First-principles data

According to HSE, HfTaNbWSi2 (Cm) has a calculated band gap of 0.00 eV. According to GGA-PBEsol, a neutral missing silver atom (site 1 of 2) in Ag3GaAl2 intermetallic (Pmmn) (24-atom supercell) (remark: doubtful) has a density of states within about 0.4 eV of the Fermi level of 0.253 states/eV per atom. According to HSE, the neutral argon interstitial in In4CdSb4Se (Cm) (30-atom supercell) has a calculated widest gap near the Fermi level of 0.399 eV and a calculated gap between filled and empty levels of 0.399 eV. According to r²SCAN, the (001) facet of V3Mo intermetallic (Cmcm) (t_film = 8.6 Å) has a surface energy of 2.70 J/m2. At the GGA-PBEsol level, a (110) film of Sc3BC3 (about 12 Å thick (on the ordered crystal's own axes), with Zr for the outermost Sc) shows a work function of 3.62 eV. According to MACE-MPA-0 (machine-learned potential), ordered RbAl0.75In0.25BiH (P3m1) has a bulk modulus of 20 GPa. According to GGA-PBEsol, Ni8Cu2Au intermetallic (C2/m) has a mean distance from Cu to its 12 nearest neighbours of 2.528 Å and a mean distance from Au to its 12 nearest neighbours of 2.574 Å. According to GGA-PBEsol, the (001) facet of LuSn2 intermetallic (Cmcm) (t_film = 6.4 Å) has a surface energy of 1.10 J/m2. According to rVV10, sulfur incorporated on the oxygen sublattice (site 4 of 6) in P2WO8 (P-1) (site fraction 1/32) (remark: doubtful: it relaxed to a cell whose proportions differ from the given one's by over 8%) has a calculated widest gap near the Fermi level of 1.753 eV and a calculated gap between filled and empty levels of 1.753 eV. According to GGA-PBEsol, Ti3Ag4 intermetallic (I4/mmm) has a density of states within about 0.4 eV of the Fermi level of 0.662 states/eV per atom, a spin polarisation near the Fermi level of 6.99 % and a largest spin moment on one atom of 0.450 μB. At the HSE level, P substituting for N (site 2 of 2) in Ta5CN4 (P-6m2) (1 in 16) shows a substitution energy of 2.90 eV. According to PET-OMAD-S (machine-learned potential), arsenic incorporated on the sulfur sublattice in AlCuSTe (I2_12_12_1) (site fraction 1/8) has a substitution energy of 1.44 eV.